DFT results

trigonal NbSiC2 (space group P3m1, #156), P3m1 configuration, 12% heteroatomic pairs
functional: GGA-PBE
density: 4.878 g/cm³
mean distance to the nearest neighbour: 1.975 Å
lattice constant a: 3.227 Å
lattice constant c: 21.89 Å

orthorhombic intermetallic Ru3Pt (space group Imm2, #44), biaxially strained by +1.5% in the (001) plane
functional: SCAN
calculated band gap: 0.00 eV